Simulation summary

- zinc-blende gallium(III) phosphide in F$\bar{4}$3m, pair made of a silicon substitutional on gallium and a silicon substitutional on gallium: HSE06 hybrid DFT binding energy (positive if they attract) (Si_Ga(+1) + Si_Ga(+1) → Si_Ga–Si_Ga(+2)) -0.37 eV, binding energy (positive if they attract) (Si_Ga(+1) + Si_Ga(+1) + e⁻ → Si_Ga–Si_Ga(+1)) 0.13 eV, binding energy (positive if they attract) (Si_Ga(+1) + Si_Ga(+1) + 2 e⁻ → Si_Ga–Si_Ga(0)) 0.38 eV
- Ti$_{6}$C$_{5}$(131) surface in C2/m, Ti$_{6}$C$_{5}$ termination above Ti$_{6}$C$_{5}$: r2SCAN meta-GGA outer atoms move out from slab middle (Ti) -0.08 Å, outer atoms move out from slab middle (C) 0.03 Å
- Cr$_{0.75}$Ru$_{0.25}$Si in P2$_{1}$3, random solid solution: r2SCAN meta-GGA mixing energy -6.6 meV/atom, interaction parameter -0.070 eV per shared site, density 6.11 g/cm³, volume above Vegard's law 0.3 %
- BaSi$_{7}$N$_{10}$ in Pc, nitrogen-on-silicon antisite defect, site 2a at 0.42 0.03 0.34: DD-RSH-CAM (remark: further charges may be stable) transition level above valence band (+1/0) 1.97 eV, transition level below conduction band (+1/0) 4.34 eV, transition level above valence band (0/-1) 2.08 eV, transition level below conduction band (0/-1) 4.22 eV, transition level above valence band (-1/-2) 3.86 eV, transition level below conduction band (-1/-2) 2.45 eV